{"compound": "Ti6PdSn", "space_group": "P3", "method": "GGA-PBEsol", "cell volume per atom [A^3/atom]": 16.4}
{"compound": "Ca4NiSe6", "space_group": "R-3c", "method": "GGA-PBEsol", "bulk modulus K [GPa]": 41}
{"compound": "SrTiH4", "space_group": "R-3m", "method": "PBEsol+DMFT", "largest long-lived d-shell local moment in the paramagnetic state [μ_B]": 0.551, "largest instantaneous d-shell moment m_inst [μ_B]": 1.767, "mass enhancement m*/m": 1.620}
{"compound": "Sr4In3Al", "space_group": "Pmm2", "system": "+1.2% [100]/[001] shear strain", "method": "MACE-MPA-0 (machine-learned potential)", "strain energy [meV per atom]": 0.160, "shear stress component [GPa]": 0.124}